trigonal HgSi4C4 (space group P3m1) / r2SCAN / theoretical least direct gap: 1.06 eV
orthorhombic Al3AuPt2Ti3Li2 (space group Imm2) / HSE06 / theoretical least direct gap: 1.40 eV / theoretical band gap with spin-orbit coupling: 1.37 eV / density: 8.12 g/cm³ / energy above competing phases: 23 meV/atom
LuInN2 (space group R-3m) / HSE06 / theoretical least direct gap: 2.88 eV
monoclinic boron monosulfide (space group P2/m) / r2SCAN / theoretical least direct gap: 2.26 eV